Formula	Symmetry	Functional	D(EF) with spin-orbit interaction [per eV per atom]
BiSn5Te4	I4/mmm	r2SCAN+rVV10	0.20